r2SCAN+rVV10, averaged at 300 K gives Ge2HSi (R-3m, rhombohedral) a mean hole effective mass m_h* of 0.49 m_e.
r2SCAN, averaged at 300 K gives PRuSe (P21/c, monoclinic) a mean hole effective mass m_h* of 0.65 m_e.
r2SCAN+D4, averaged at 300 K predicts that Cu2WSe4 (I-42m) has a mean hole effective mass m_h* of 1.05 m_e.
r2SCAN, averaged at 300 K predicts that BaO3Te (R3m, rhombohedral) has a mean hole effective mass m_h* of 1.21 m_e.
r2SCAN+rVV10, averaged at 300 K gives KMn2PSe (I4mm) a mean hole effective mass m_h* of 0.49 m_e.
r2SCAN+rVV10, averaged at 300 K predicts that chalcopyrite As2SiZn has a mean hole effective mass m_h* of 0.35 m_e.
r2SCAN+rVV10, averaged at 300 K gives the strontium gallium niobium oxide Sr2GaNbO6 (R-3m, rhombohedral) a mean hole effective mass m_h* of 2.18 m_e.
r2SCAN, averaged at 300 K predicts that wurtzite-derived MoN4Zn3 has a mean hole effective mass m_h* of 1.69 m_e.
r2SCAN, averaged at 300 K predicts that the barium sulfide BaS (P63/mmc, hexagonal) has a mean hole effective mass m_h* of 0.91 m_e.
a calculation of effective masses (r2SCAN on HSE06's structure, without spin-orbit coupling) gives ZnGa2GeO6 (R3) a mean hole effective mass m_h* of 3.15 m_e, an electron effective mass for density of states calculations of 0.25 m_e, an effective electron mass m_n* in the direction of lowest mass of 0.26 m_e, a m*_e along the heaviest axis of 0.26 m_e, an energy separation to the next conduction band at the CBM of 3.95 eV and a hole density-of-states effective mass of 5.51 m_e.
r2SCAN+rVV10, averaged at 300 K gives Pb3SnSe3I2 (P3m1) a mean hole effective mass m_h* of 0.25 m_e.
r2SCAN+rVV10, averaged at 300 K gives AsHg3ISe4 (P63mc, hexagonal) a mean hole effective mass m_h* of 1.39 m_e.